HSE06 on r2SCAN geometries gives a Ga atom (bonded to 4 O at 1.79 to 1.88 Å) in Ga<sub>2</sub>O<sub>3</sub> in the amorphous phase (quenched structure 2, no defects) (remark: such values missed their lab check; a learned potential made the glass) a ⁷¹Ga quadrupole coupling constant (C_Q) of 38.4 MHz.
HSE06 on r2SCAN geometries predicts that a Ga atom (bonded to 5 O; 3.87 Å from the defect) at interstitial H (charge +1; as a hydroxyl; nearest metals Ga at 2.3 Å, Zn at 2.5 Å, Zn at 2.7 Å, In at 2.8 Å and In at 3.5 Å) in amorphous InGaZnO4 (cooled at 270 K/ps) (remark: such values missed their lab check; a learned potential made the glass; includes a lasting rearrangement of the glass) has a ⁷¹Ga quadrupole coupling constant (C_Q) of -13.6 MHz.
LAK on r2SCAN geometries gives a Ga atom (bonded to 4 O at 1.83 to 1.87 Å) (the higher in coupling of 2 such) in amorphous Ga-Zn oxide (Ga:Zn = 1:1) (defect-free, quenched sample 1) (remark: such values missed their lab check; a learned potential made the glass) a ⁷¹Ga quadrupole coupling constant (C_Q) of 5.7 MHz.
LAK on r2SCAN geometries gives a Ga atom (bonded to 5 O at 1.90 to 1.95 Å) in amorphous In-Ga-Zn oxide (In:Ga:Zn = 2:1:2) (defect-free, quenched sample 3) (remark: such values missed their lab check; a learned potential made the glass) a ⁷¹Ga quadrupole coupling constant (C_Q) of 19.0 MHz.
LAK on r2SCAN geometries gives a Ga atom (bonded to 4 O; 1.93 Å from the defect) at an O vacancy (charge 0; the missing O was bonded to 2 In and 1 Ga; nearest metals In at 1.5 Å, In at 1.8 Å, Ga at 1.9 Å, Ga at 3.5 Å and In at 3.6 Å) in amorphous InGaO_x (In/Ga = 2/1) (remark: such values missed their lab check; a learned potential made the glass) a ⁷¹Ga quadrupole coupling constant (C_Q) of 22.7 MHz.
r²SCAN predicts that a Ga atom (bonded to 4 O; 3.25 Å from the defect) at interstitial H (charge -1; as H on metal; nearest metals Ga at 1.8 Å, In at 2.0 Å, Ga at 2.8 Å, Ga at 3.0 Å and Ga at 3.2 Å) in a-InGaZnO (In:Ga:Zn = 2:3:1) (remark: such values missed their lab check; a learned potential made the glass; usually not the lowest form at this charge) has a ⁷¹Ga quadrupole coupling constant (C_Q) of -11.6 MHz and an EFG asymmetry parameter η of 0.51.
r²SCAN gives a Ga atom (bonded to 4 O at 1.79 to 1.89 Å) in amorphous In-Ga oxide (In:Ga = 3:1) (defect-free, quenched sample 3) (remark: such values missed their lab check; a learned potential made the glass) a ⁷¹Ga quadrupole coupling constant (C_Q) of 19.5 MHz and an EFG asymmetry parameter η of 0.88.
r²SCAN predicts that a Ga atom (bonded to 4 O; 3.49 Å from the defect) at an O vacancy (charge 0; the missing O was bonded to 1 In, 1 Ga and 2 Zn; nearest metals Ga at 1.4 Å, Zn at 1.4 Å, In at 2.5 Å, Zn at 2.7 Å and Zn at 3.4 Å) in a-InGaZnO (In:Ga:Zn = 1:3:2) (remark: such values missed their lab check; a learned potential made the glass) has a ⁷¹Ga quadrupole coupling constant (C_Q) of -12.4 MHz and an EFG asymmetry parameter η of 0.68.
HSE06 on r2SCAN geometries predicts that a Ga atom (bonded to 4 O; 3.09 Å from the defect) at interstitial H (charge +1; as a hydroxyl; nearest metals Zn at 2.5 Å, Zn at 2.7 Å, Zn at 2.8 Å, Ga at 2.8 Å and Ga at 3.1 Å) in amorphous Ga-Zn oxide (Ga:Zn = 1:2) (remark: such values missed their lab check; a learned potential made the glass; includes a lasting rearrangement of the glass) has a ⁷¹Ga quadrupole coupling constant (C_Q) of -17.4 MHz.
LAK on r2SCAN geometries predicts that a Ga atom (bonded to 4 O; 3.58 Å from the defect) at interstitial H (charge +1; as a hydroxyl; nearest metals Ga at 2.4 Å, In at 2.6 Å, Ga at 2.9 Å, In at 3.0 Å and In at 3.2 Å) in amorphous InGaO_x (In/Ga = 1/1) (remark: such values missed their lab check; a learned potential made the glass) has a ⁷¹Ga quadrupole coupling constant (C_Q) of -9.0 MHz.
r2SCAN with semicore states gives a Ga atom (bonded to 5 O at 1.88 to 2.07 Å) in amorphous In-Ga-Zn oxide (In:Ga:Zn = 2:1:3) (defect-free, quenched sample 2) (remark: such values missed their lab check; a learned potential made the glass) a ⁷¹Ga quadrupole coupling constant (C_Q) of 8.4 MHz.
r2SCAN with semicore states gives a Ga atom (bonded to 4 O at 1.81 to 1.88 Å) in a-InGaZnO (In:Ga:Zn = 1:2:1) (quenched structure 4, no defects) (remark: such values missed their lab check; a learned potential made the glass) a ⁷¹Ga quadrupole coupling constant (C_Q) of 13.3 MHz.